{"compound": "SnPtSb", "space_group": "P2/m, no. 10", "system": "neutral Sb vacancy", "method": "DFT (PBEsol)", "change of the net moment by a vacancy [μB]": 0.00}
{"compound": "sphalerite-type CdSe", "system": "neutral Se vacancy", "method": "r²SCAN+rVV10", "change of the net moment by a vacancy [μB]": 0.00}
{"compound": "Al4CoU2Ge2", "space_group": "I4/mmm, no. 139", "system": "neutral Co vacancy", "method": "DFT (r2SCAN)", "change of the net moment by a vacancy [μB]": 0.01}